First-principles data

formula, space group, system, theory, remark, result
InGaZnO4 (indium gallium zinc oxide), "P2/m, no. 10", "S-on-O substitution (S(O)), ordered cation arrangement, at the O site with 2 Ga and 2 Zn nearest neighbours, mean distance 2.03 Å, net magnetization 1 μB in charge state +1 and 0 μB in charge state 0, metastable structure in charge state 0", DD-r²SCAN + one-dimensional multiphonon theory with HSE06 coupling, "one charge is never the lowest (negative U); such values missed their lab check badly, and real capture can be far faster", "direct nonradiative multiphonon hole capture cross section at room temperature, initial charge state 0 9.4e-17 cm²"
α-quartz silicon(IV) oxide, -, "F in an interstitial position (F(i)), in the q = -1 charge state", DFT (r2SCAN), -, "average Bader charge of 2 Si atoms 2.8 Å from the defect center 3.23 e; Si Bader charge (one atom, 2.9 Å from the defect center) 3.22 e; Si Bader charge (one atom, 3.0 Å from the defect center) 3.23 e; O Bader charge (one atom, 3.0 Å from the defect center) -1.62 e; Si Bader charge (one atom, 3.3 Å from the defect center) 3.23 e; O Bader charge (one atom, 3.4 Å from the defect center) -1.60 e"